crystal & space group & case & method & quasiparticle ionisation energy (IE) from G_0W_0 [eV] & G0W0 electron affinity [eV] \\
\hline
NaSbBr$_{6}$ & R$\bar{3}$ & (0001) surface plane & band alignment in G0W0 (on r2SCAN's bands) & 8.82 & 6.03 \\